DFT results

At the HSE level, rhodium on the zinc site in ZnTe (remark: spin-orbit coupling matters here, and is left out; less sure for a partly filled d or f shell) shows an acceptor level (0/−) above E<sub>v</sub> of 1.14 eV and an acceptor level (0/−) below E<sub>c</sub> of 1.18 eV.